ωB97M-V//ωB97X-D3(BJ) run on gaseous MoCl2(NCMe)2⁻, anion of: bis(acetonitrile)dichloromolybdenum (remark: a ground state's spin is unsure; the ion is at best metastable) finished: ground-state spin multiplicity (2S + 1) = 4
ωB97M-V//ωB97X-D3(BJ) run on gaseous IrOBr4⁺, rearranged, cation of: tetrabromooxoiridium finished: ground-state spin multiplicity (2S + 1) = 1
ωB97M-V//ωB97X-D3(BJ) run on gaseous SnF2(OH)⁺, cation of: difluoro(hydroxo)tin finished: ground-state spin multiplicity (2S + 1) = 1
ωB97M-V//ωB97X-D3(BJ) run on gaseous WOBr2, name: dibromooxotungsten (remark: a ground state's spin is unsure) finished: ground-state spin multiplicity (2S + 1) = 3
ωB97M-V//PBE0-D3(BJ) run on gaseous NbF4 finished: ground-state multiplicity = 2
ωB97M-V//ωB97X-D3(BJ) run on gaseous TiCl2(NH2)⁻, anion of: amidodichlorotitanium finished: ground-state spin multiplicity (2S + 1) = 3
ωB97M-V//ωB97X-D3(BJ) run on gaseous AsHI⁻, anion of: hydridoiodoarsenic finished: ground-state spin multiplicity (2S + 1) = 1
ωB97M-V//ωB97X-D3(BJ) run on gaseous V(SiH2Cl)Cl3 finished: spin multiplicity of the ground state = 2
ωB97M-V//ωB97X-D3(BJ) run on gaseous CrCl⁺, cation of: chromium monochloride finished: ground-state spin multiplicity (2S + 1) = 5
ωB97M-V//ωB97X-D3(BJ) run on gaseous CoMe2⁺, cation of: dimethylcobalt finished: ground-state spin multiplicity (2S + 1) = 3
ωB97M-V//PBE0-D3(BJ) run on gaseous Co(CF3)(CO)4 finished: ground-state multiplicity = 1
ωB97M-V//PBE0-D3(BJ) run on gaseous VCl3(NEt2) finished: ground-state multiplicity = 2
ωB97M-V//PBE0-D3(BJ) run on gaseous Cu(hfac)2(SMe2), hfac: hexafluoroacetylacetonato finished: ground-state multiplicity = 2
ωB97M-V//ωB97X-D3(BJ) run on gaseous LuBr2⁻, anion of: lutetium dibromide finished: ground-state spin multiplicity (2S + 1) = 1
ωB97M-V//ωB97X-D3(BJ) run on gaseous WF2Cl2⁻, anion of: dichlorodifluorotungsten finished: ground-state spin multiplicity (2S + 1) = 2
ωB97M-V//ωB97X-D3(BJ) run on gaseous Ni(SiH3)Cp finished: spin multiplicity of the ground state = 3